Calculated properties

When the gas-phase NiCl$_{2}$ + AlH(CH$_{3}$)$_{2}$ ligand-exchange product complex before dissociation into NiHCl and Al(CH$_{3}$)$_{2}$Cl (spin triplet) is calculated with ωB97X-D3(BJ), the separation of the aluminum and chlorine atoms between which the reaction forms a bond is 2.30 angstrom and the Mayer bond order of the Al–Cl bond formed in the reaction is 0.60.

When interstitial Ag in amorphous LaAlO$_{3}$ (q = -1, ensemble mean over amorphous models, lowest-energy site in each) is calculated with r2SCAN (remark: this method missed its lab check; a learned potential made the glass), the minimum interatomic distance to Ag is 2.42 angstrom.

When a Si atom (in SiH2; bonded to 2 H, and to 2 O of the surface) of reacted SiH2Cl2 (split into SiH2 (on O) and 2 × Cl (with no bond to the surface)) on hydroxylated MgO(111), with 13.1 bridging OH per nm² (coverage 1.09 per nm²) is calculated with PBEsol ΔSCF on r2SCAN+rVV10 geometries (remark: not checked against measurements; other products may be lower), the Si 2p3/2 binding energy shift with respect to Si bound to 2 H and 2 Cl atoms in gaseous SiH$_{2}$Cl$_{2}$ is -4.11 eV.

We ran LAK on r2SCAN geometries on Ga-doped ZnTe (F-43m, 6.25% of Zn sites substituted, 1.1×10²¹ cm⁻³) (ordered doping with neutral centers, lattice parameters constrained to undoped r2SCAN+rVV10 values, excluding spin-orbit coupling) (remark: not checked against measurements; its carriers are neither clearly free nor bound) and found that its doping-induced valence band edge shift (aligned at the host cores) is -0.019 eV, its Bloch character retained by the valence band edge is 99 %, its Ga contribution to the valence band maximum is 0.6 % and its spin splitting at the top of the valence band (E$_{minority}$ − E$_{majority}$) is 0.023 eV.

We ran r2SCAN on r2SCAN+rVV10 geometries on a C atom (in C4H12HfN2; bonded to 3 H and N; one of 4 alike) of the adsorbed product of the step O-H* + O-Hf(NMe2)3* → (O)2Hf(NMe2)2* + HNMe2 (earlier: Hf(NMe2)4 binds at O-H and loses NMe2 as HNMe2) on monoclinic HfO$_{2}$(001) hydroxylated to 7.6 bridged OH groups/nm² (coverage = 0.95/nm2) (remark: the product may have lower forms) and found that its Bader atomic charge q(C) in the electronic ground state is 0.31 e, its Bader charge of C with the core hole (hole charge included) is -0.81 e, its adsorbate's uptake of Bader electrons in response to core ionisation (overstates the charge transfer) is 0.17 and its range (max − min) of C 1s shifts over like atoms in the initial-state approximation is 0.23 eV.

When one zirconium atom on an unsupported 1T-PtS$_{2}$ monolayer with two sulfur vacancies, one on each side, at the closest possible distance (at its adsorption site) is calculated with r2SCAN+rVV10, the q$_{Bader}$(Zr) is 1.74 e, the Hirshfeld magnetic moment of Zr is 0.00 μ_B, the total magnetization is 0.0 μ_B and the minimum Zr–Pt separation is 2.48 angstrom.

When an O atom (of a hydroxyl; neighbours Ga at 1.90 Å (which has 4 O), Zn at 2.04 Å (4 O), Zn at 2.26 Å (5 O); H at 1.011 Å; 1.01 Å from the defect) at interstitial H (charge +1; as a hydroxyl; nearest metals Zn at 2.3 Å, Zn at 2.5 Å, Ga at 2.6 Å, Zn at 2.8 Å and Zn at 2.9 Å) in a-Ga-Zn-O (cation ratio Ga:Zn = 1:2) (broadening = 1 eV, energy calibrated to expt. ZnO peak) is calculated with LAK with a full core hole on r2SCAN geometries (remark: not checked against measurements; a learned potential made the glass), the O K-edge σ$_{abs}$ at peak 1 of 2 is 0.84 Mb and the X-ray absorption cross-section σ at the 2nd of 2 O K-edge peaks is 1.05 Mb.

When (001)-oriented polar orthorhombic ZrO$_{2}$ (space group Pca2_1) between short-circuited (110)-oriented tungsten electrodes (8 cation planes thick, bcc W strained to fit the film, abrupt single-domain model, polarization counted from cubic fluorite, with 1/2 F added for each outermost cation at its top interface, polarized toward the top interface) is calculated with LDA on r2SCAN+rVV10 geometries (remark: not checked against measurements; includes any change in the interface's reconstruction), the energy change from the stoichiometric interface (relative to F2 at 0 K, uncorrected) is -4.20 eV per F added.

We ran CCSD(T)//ωB97X-D3(BJ) on the BCl$_{2}$ + NC$_{4}$H$_{8}$ dissociation channel of the isolated BCl$_{2}$(NC$_{4}$H$_{8}$) molecule (ligand: pyrrolidino) (remark: not checked against measurements) and found that its bond dissociation energy D_0 is 5.44 eV.

We ran r2SCAN on an O atom (bonded to 3 Ga; 3.95 Å from the defect) at an O vacancy holding two H (charge +2; as one H on metal and a hydroxyl; the missing O was bonded to 2 Ga and 1 Zn; nearest metals Zn at 1.7 Å, Ga at 1.8 Å, Ga at 3.1 Å, Ga at 3.3 Å and Ga at 3.3 Å) in amorphous Ga-Zn oxide (Ga:Zn = 2:1) (remark: not checked against measurements; a learned potential made the glass; includes a lasting rearrangement of the glass; without the cell's charged background, about 0.2 eV higher per unit of positive charge; with the core hole its sign may differ) and found that its initial-state O 1s binding energy relative to the average for oxygen in the defect-free film is 0.75 eV and its O 1s binding energy shift in the initial-state approximation, relative to the same atom without the defect is 0.13 eV.

We ran LAK on r2SCAN geometries on Zn$_{2}$SnO$_{4}$ (P$_{4122}$), with 12.5% of Sn replaced by W (1.5 × 10^21 cm^-3) (neutral dopants in a periodic supercell, undoped r2SCAN lattice parameters, without SOC) (remark: the same calculation in HSE06 missed its lab check; dopant states pin the Fermi level, so the carrier count is an estimate) and found that its Burstein–Moss shift ΔE$_{BM}$ (undoped host, rigid bands, same electron concentration) is 0.332 eV, its optical effective mass of the undoped host in the rigid-band approximation at the same electron concentration is 0.300 m0 and its unscreened plasmon energy of the undoped host at matched electron density in the rigid-band approximation (RBA) is 0.753 eV.

When an O atom (neighbours Ga at 1.84 Å (which has 3 O), Ga at 1.87 Å (4 O), Zn at 2.09 Å (4 O); 2.07 Å from the defect) at an O vacancy holding one H (charge +1; as H on metal; the missing O was bonded to 2 Ga and 1 Zn; nearest metals Ga at 1.5 Å, Ga at 2.1 Å, Zn at 2.3 Å, Ga at 3.3 Å and Ga at 3.4 Å) in a-Ga-Zn-O (cation ratio Ga:Zn = 1:1) is calculated with LAK ΔSCF on r2SCAN geometries (remark: not checked against measurements; a learned potential made the glass; without the cell's charged background, about 0.2 eV higher per unit of positive charge), the XPS chemical shift ΔE$_{b}$ of the O 1s level relative to its mean in the defect-free film is 0.08 eV.

We ran optB88-vdW//rev-vdW-DF2 on the reaction AlH3(N(CH3)3)* → AlH3* + N(CH3)3* on Al/Ni-terminated NiAl(110) precovered with 3.2 PF3 per nm² (A = 0.94 nm²) (remark: the same calculation in rev-vdW-DF2 missed its lab check on clean surfaces' barriers; no saddle was found on the path; the clean surface's value is doubtful) and found that its coverage-induced shift of the proposed path's energy maximum (vs. clean surface, gas-phase reference) is -0.01 eV.

When initially clean Rh(111) after adsorption of 4.0 S atoms per nm² (cell area 0.75 nm²) is calculated with r2SCAN+rVV10 (remark: r2SCAN+rVV10's magnetism here may be an artefact), the number of broken back bonds per cell is 0.

We ran RPBE//rev-vdW-DF2 on the surface reaction Ir(MeNC(Me)NMe)(CO)$_{2}$(a) → Ir(CH$_{3}$NC(CH$_{3}$)NCH$_{2}$)(CO)$_{2}$(a) + H(a) on Ir(111) with a preadsorbed Si density of 7.4 nm⁻² (1.61 nm² cell, Me-amd: N,N'-dimethylacetamidinate) (remark: the surface itself rearranges) and found that its intrinsic activation energy of the surface step, from the adsorbed reactant is 1.19 eV and its transition-state energy referenced to the vapor-phase reactant is -0.16 eV.

When SiH$_{2}$I$_{2}$ on Co/Si-terminated CoSi(100) with 3.4 preadsorbed CH$_{2}$CHCH$_{2}$ per nm² (A = 1.17 nm²) is calculated with rev-vdW-DF2 (remark: this method missed its lab check on clean surfaces; the layer rearranges into a higher form than its reference, and a lower one may exist; it may split as it lands), the energy of adsorption (negative = exothermic) is -1.50 eV.